First-principles data

According to r2SCAN + T-matrix and Boltzmann transport, carbon-site manganese in 4H-SiC (4H, C(k) site, charge state +1, 2 unpaired electrons, off-center Mn resembling an interstitial-vacancy pair, free-carrier scattering neglected, defect concentration 1×10²⁰ cm⁻³, directionally averaged) (remark: this method missed its lab check on dopants that give free carriers; the defect's scattering is probably a little low; leaves out scattering by the defect's spin or reorientation) has a lattice thermal conductivity at 200 K of 279 W/(m K), a lattice thermal conductivity at 400 K of 119 W/(m K) and a lattice thermal conductivity at 600 K of 81.7 W/(m K).